Simulation summary

CdZnS$_2$ (P-4m2), Zn$_\text{Cd}$ defect, in the growth that favours it most; r²SCAN with HSE06 band edges; formation energy with Fermi level at valence band top (charge +2): 0.74 eV; formation energy with Fermi level at valence band top (charge 0): 0.00 eV
InSiSe$_3$ (P-31m), V$_\text{In}$ defect, in the growth that favours it most; r²SCAN+rVV10 with HSE06 band edges (remark: further charges may be stable); formation energy with Fermi level at valence band top (charge +3): 1.67 eV; formation energy with Fermi level at valence band top (charge +1): 2.37 eV; formation energy with Fermi level at valence band top (charge -1): 3.77 eV; formation energy with Fermi level at valence band top (charge -2): 4.51 eV; formation energy with Fermi level at valence band top (charge -3): 5.84 eV
MgCdZn2Te4 (I-42m), Al on Zn's site, in the growth that favours it most; r²SCAN+rVV10 with HSE06 band edges; formation energy with Fermi level at valence band top (charge +1): -1.04 eV; formation energy with Fermi level at valence band top (charge 0): 1.18 eV; formation energy with Fermi level at valence band top (charge -1): 3.44 eV
SrCuScSe3 (P21/m), Li on Sr's site, in the growth that favours it most; r²SCAN with HSE06 band edges; formation energy with Fermi level at valence band top (charge 0): 0.72 eV; formation energy with Fermi level at valence band top (charge -1): 0.76 eV